compound & case & theory & average N–Ga bond length (3 bonds of the defect N, 64-site supercell, single k-point) [Å] \\
\hline
gallium(III) arsenide & nearest-neighbor N$_\text{As}$–Ga$_\text{As}$ pair, Cs-symmetric defect, net charge -2 & RPBE at r2SCAN's lattice & 2.065 \\